Calculated properties

Task: estimate the HSE06+D3 result for MgPTe$_{3}$ (R$\bar{3}$) (remark: relaxed again to a c axis 8% shorter than its try's).
Answer: HSE06 main Raman peak position in the region above 50 cm⁻¹ 156 cm⁻¹, Raman scattering efficiency of the strongest peak above 50 cm⁻¹ (HSE06) 16975.9 10⁻⁹ per cm and steradian, HSE06-calculated total Raman efficiency S$_{tot}$ for shifts above 50 cm⁻¹ without LO lines 41918.9 10⁻⁹ per cm and steradian, strongest-peak-to-total Raman area ratio A$_{peak}$/A$_{total}$ (HSE06) 40 % and highest zone-centre vibrational wavenumber from HSE06, excluding the LO shift 451 cm⁻¹

Task: estimate the HSE06 hybrid DFT result for BaZnP2Se6 (P21) (remark: relaxed again to a volume 9% larger than its try's).
Answer: HSE06 main Raman peak position in the region above 50 cm⁻¹ 223 cm⁻¹, Raman scattering efficiency of the strongest peak above 50 cm⁻¹ (HSE06) 1137.2 10⁻⁹ per cm and steradian, HSE06-calculated total Raman efficiency S$_{tot}$ for shifts above 50 cm⁻¹ without LO lines 4422.6 10⁻⁹ per cm and steradian, strongest-peak-to-total Raman area ratio A$_{peak}$/A$_{total}$ (HSE06) 26 % and highest zone-centre vibrational wavenumber from HSE06, excluding the LO shift 497 cm⁻¹

Q: What does HSE06 hybrid DFT give for V$_{2}$RhIn$_{5}$Zn$_{4}$O$_{18}$ (C2/m)?
A: The HSE06 main Raman peak position in the region above 50 cm⁻¹ is 869 cm⁻¹, the Raman scattering efficiency of the strongest peak above 50 cm⁻¹ (HSE06) is 342.9 10⁻⁹ per cm and steradian, the HSE06-calculated total Raman efficiency S$_{tot}$ for shifts above 50 cm⁻¹ without LO lines is 957.8 10⁻⁹ per cm and steradian, the strongest-peak-to-total Raman area ratio A$_{peak}$/A$_{total}$ (HSE06) is 36 % and the highest zone-centre vibrational wavenumber from HSE06, excluding the LO shift is 869 cm⁻¹.

Q: What does HSE06 hybrid DFT give for ordered HgAs$_{1.5}$P$_{0.5}$ (P2$_{1}$) (remark: with a line 77% as strong at 55 cm⁻¹)?
A: The HSE06 main Raman peak position in the region above 50 cm⁻¹ is 79 cm⁻¹.

Task: estimate the HSE06 hybrid DFT result for Be$_{2}$GeSiN$_{4}$ (Pmn2$_{1}$) (remark: with a line 96% as strong at 717 cm⁻¹).
Answer: HSE06 main Raman peak position in the region above 50 cm⁻¹ 784 cm⁻¹

Q: What does HSE06 hybrid DFT give for ZnBeSe2 (R3m) (remark: with a line 87% as strong at 77 cm⁻¹)?
A: The HSE06 main Raman peak position in the region above 50 cm⁻¹ is 207 cm⁻¹.